Calculated properties

| Formula | Space group | System | Theory | Remark | Result |
|---|---|---|---|---|---|
| Ru(0001) covered by one pseudomorphic Cu monolayer | - | - | r2SCAN+rVV10 | the added element's arrangement is assumed | work function 4.68 eV |
| isolated In atom on suspended single-layer h-BN with a V_B defect whose 3 nearest-neighbour atoms are replaced by O | - | at the highest point of the minimum-energy path through the sheet | r2SCAN+rVV10 | - | distance from the sheet's mid-plane 0.12 Å; Bader charge of In 0.92 e; Hirshfeld moment of In 0.41 μB; net spin moment 1 μB; shortest In-B distance 2.06 Å; shortest In-O distance 2.11 Å |
| wurtzite ZnO | - | copper on the zinc site, charge 0, spin 1/2, about Cs symmetry, nucleus: Zn with 4 O at 1.96 to 1.99 Å, 3.17 Å from the atom with the most spin | HSE06 | its structure isn't quite that of the measured centre; the isotropic part lacks core polarization | principal ⁶⁷Zn hyperfine value (smallest in size) -0.83 MHz; principal ⁶⁷Zn hyperfine value (middle in size) -1.11 MHz; principal ⁶⁷Zn hyperfine value (largest in size) -1.80 MHz |
| amorphous In-Ga oxide (In:Ga = 2:1) | - | Ga atom (bonded to 5 O; 3.61 Å from the defect) at interstitial H (charge +1; as a hydroxyl; nearest metals Ga at 2.4 Å, In at 2.4 Å, Ga at 2.6 Å, Ga at 2.6 Å and In at 2.8 Å) | r²SCAN | not checked against measurements; a learned potential made the glass; includes a lasting rearrangement of the glass; without the cell's charged background, about 0.2 eV higher per unit of positive charge; with the core hole its sign may differ | initial-state Ga 1s binding-energy shift (relative to its element's mean in the defect-free film) -0.03 eV; initial-state Ga 1s binding-energy shift (relative to the same atom without the defect) 0.18 eV |
| antipolar orthorhombic (Pbca) HfO2 with Te on 6.25% of the cation sites | - | stress-free, one quasi-random Hf30Te2O64 cell | PBEsol | not checked against measurements | calculated band gap (counting any defect levels) 3.31 eV |
| the reaction Al(Me-amd)I2* → AlI2* + Me-amd* on Al/Co-terminated CoAl(110) | - | Me-amd: N,N'-dimethylacetamidinate | rev-vdW-DF2 | this method missed its lab check; close to its periodic image, so may depend on the cell's size; only an estimate, as no saddle converged; further bonds break past the saddle | energy of the transition state relative to the gas-phase reactant -0.87 eV |
| hydroxylated monoclinic ZrO2(-111), with 4.5 bridging OH per nm² | - | full inhibitor layer of (dimethylamino)trimethylsilane (bound by SiMe3(NMe2) + H* → SiC3H9* + C2H7N), 1.33 nm² cell, 3.0 molecules per nm² | ωB97M-V//r2SCAN+rVV10 | r2SCAN+rVV10 missed its lab check on layers' densities and losses | mean reaction energy per molecule -1.10 eV; reaction energy of putting back the most weakly held molecule -1.06 eV |
| gaseous ZrCp(OH)3 | - | name: (cyclopentadienyl)trihydroxozirconium | PBE0-D3(BJ)//ωB97X-D3(BJ) | not checked against measurements | vertical ionization energy 8.95 eV; adiabatic ionization energy 8.15 eV |
| cubic AlAs | F-43m, no. 216 | Sn substituting for Al at the (110) antiphase boundary, translated along the interface relative to the ideal geometry, total charge +1 | HSE06 on r2SCAN geometries | not checked against measurements | segregation energy (on the site nearest the fault plane, negative if bound) -0.715 eV |
| gaseous SnMe3(OMe) | - | name: methoxotrimethyltin | r2SCAN-D4//ωB97X-D3(BJ) | not checked against measurements; the ion is at best metastable | adiabatic electron affinity -0.15 eV; anion vertical detachment energy 1.31 eV |
| gas-phase TaI<sub>3</sub> fragmenting into TaI<sub>2</sub> and atomic iodine | - | - | CCSD(T)//ωB97X-D3(BJ) | not checked against measurements; a ground state's spin is unsure | bond dissociation energy at 0 K 3.28 eV |
| Cl-atom loss on electron ionization of gaseous Mg(SiH<sub>3</sub>)Cl (products: Mg(SiH<sub>3</sub>)⁺ + Cl + 2 e⁻) | - | - | PBE0-D3(BJ)//ωB97X-D3(BJ) | not checked against measurements | thermochemical threshold energy at 0 K 11.27 eV |
| the aqueous reaction Si(CH3)(OSiH3)3 + NH2OH → CH4 + Si(ONH2)(OSiH3)3 | - | undissociated molecules at 1 mol/L in pure water, no explicit solvent | LC-ωPBE-D3(BJ)/SMD//B3LYP-D4 | checked against only a few measurements | Gibbs energy of reaction at 25 °C -75.6 kJ/mol |
| Si3Ge (P-4m2) with Al on 12.5% of the Ge sites (1.5×10²¹ cm⁻³) | - | ordered alloy, periodic array of neutral dopants, at the undoped r2SCAN lattice, no spin-orbit coupling | r²SCAN | the same calculation in HSE06 missed its lab check | calculated change in the band gap (undoped host with as many holes in jellium) 0.032 eV; optical effective mass (undoped host with as many holes in jellium) 0.376 m_e; unscreened plasma energy (undoped host with as many holes in jellium) 2.35 eV |
| a 5-atom Ru cluster on W(110) | - | lowest form found, unreacted with the surface | RPBE | the same calculation in r2SCAN+rVV10 missed its lab check | binding energy per atom against isolated adatoms (positive if bound) 0.01 eV; energy to detach one atom as an isolated adatom 0.00 eV; energy per atom relative to the bulk metal -0.16 eV; binding energy per atom against free atoms (positive if bound) 6.14 eV; energy to split into adsorbed clusters of 3 and 2 atoms 0.24 eV |
| orthorhombic MoNi<sub>3</sub> | Pmmn, no. 59 | in the setting with a < b | r2SCAN + spin-orbit coupling + Boltzmann transport | the same calculation in r2SCAN missed its lab check | phonon-limited resistivity at 295 K (along a) 48.7 μΩ cm; phonon-limited resistivity at 295 K (along b) 10.2 μΩ cm; phonon-limited resistivity at 295 K (along c) 62.7 μΩ cm; phonon-limited resistivity at 295 K (averaged over directions) 22.3 μΩ cm |
| SiI<sub>3</sub>OC(CH<sub>3</sub>)(CHC(CH<sub>3</sub>)(O)) on the Co/Si termination of CoSi(100) | - | - | rev-vdW-DF2 | this method missed its lab check; a lower, chelated state may have been missed | adsorption energy (negative if bound) -2.78 eV; formation energy (against CH4(g), H2O(g), SiH4(g), HI(g) and H2(g)) 0.13 eV |
| amorphous Al2O3 with 7.2 OH per nm² | - | butylsilane adsorbed, 1.11 nm² cell | r2SCAN+rVV10 | includes a surface proton's move; one patch of a glass that a learned potential made; the slab has a lower form | shortest distance from the molecule's H to the surface's Al 2.62 Å; net Bader charge of the adsorbed molecule 0.01 e |
| near-interface V_N, SiO<sub>2</sub> on the polar faces of GaN | - | Ga-face GaN(0001)/SiO<sub>2</sub>, interface no. 1, 1.3 Å on the GaN side | TASK | one site in one model; one charge is only metastable; the defect moves or rebonds away from this site; includes a wider rearrangement of the stack; the same calculation in HSE06 missed its lab check | transition level above valence band of GaN (-1/-2) 3.72 eV; transition level above valence band of GaN (-1/-3) 3.73 eV |
| rock salt AlN with Ca on 8.33% of the cation sites and Hf on 8.33% of the cation sites | - | stress-free, one quasi-random Al40Ca4Hf4N48 cell | r2SCAN+rVV10 | not checked against measurements | lattice constant a 4.174 Å |
| zinc-blende SiGe | F-43m, no. 216 | boron–vacancy complex (B<sub>Ge</sub>–Va<sub>Si</sub>), an ordered alloy, charge 0, spin 1/2, about Cs symmetry, nucleus: Ge with 3 Si at 2.39 to 2.40 Å, with the most spin | r2SCAN on HSE06 geometries | - | net spin on the atom (in its Voronoi cell) 0.418 electrons |
| OH-terminated α-cristobalite SiO<sub>2</sub>(101) with 4.9 single Si-OH groups per nm² | - | band of the torsion of OH bonded to Si (2 modes per cell) at the reacting site before the step Hf-O-H* + SiCl4 → Hf-O-SiCl3* + HCl (earlier: HfCl4 binds at O-H and loses Cl as HCl, then H2O replaces the grafted group's Cl with OH, releasing HCl (three times)), A<sub>cell</sub> = 1.6 nm² | r2SCAN+rVV10 | such values missed their lab check in r2SCAN+rVV10 | harmonic wavenumber of the band's lowest mode 813 cm-1; harmonic wavenumber of the band's highest mode 839 cm-1; harmonic wavenumber (as seen by a field normal to the surface) 815 cm-1; harmonic wavenumber (as seen by a field parallel to the surface) 830 cm-1 |
| Co(0001) (clean surface) | - | MoO2Cl2 adsorbed on a full inhibitor layer of ethanol (bound by EtOH → C2H5O* + ½ H2; 5.4 per nm²), less one molecule per cell,, slab cell with a surface area of 1.47 nm² | transition-state theory on rev-vdW-DF2//r2SCAN+rVV10 | not checked against measurements; the reference layer relaxed to a lower form; with estimated vibrations | Arrhenius activation energy of molecular desorption (400 °C) 1.78 eV; log10 of the rate constant of molecular desorption in s⁻¹ (250 °C) 0.0; log10 of the rate constant of molecular desorption in s⁻¹ (400 °C) 3.9; log10 of the rate constant of molecular desorption in s⁻¹ (550 °C) 6.3 |
| polar orthorhombic HfO<sub>2</sub> (space group 29) with cation-site Ca at 3.12% and compensating O vacancies on 1.56% of the O sublattice | - | uniform switching with polar-spacer interchange, (111) film, ε<sub>biax</sub> = -3%, one quasirandom Hf<sub>31</sub>CaO<sub>63</sub> cell | PBEsol | the same calculation in r2SCAN+rVV10 missed its lab check; real films switch at far lower fields | intrinsic coercive field from the path's steepest slope (forward) 16.3 MV/cm; intrinsic coercive field from the path's steepest slope (backward) 7.5 MV/cm |